- S2Sc3Se2(31-1) surface in C2/m, No. 12: r2SCAN+rVV10 work function 3.7 eV
- LaMgB5O10 (lanthanum magnesium pentaborate) in P2_1/c, No. 14: r2SCAN magnetic moment per atom 0.0 μB/atom